Calculated properties

formula, space group, functional, magnetization M [μB/atom]
CdBeSe2, Pna2_1, r2SCAN+rVV10, 0.00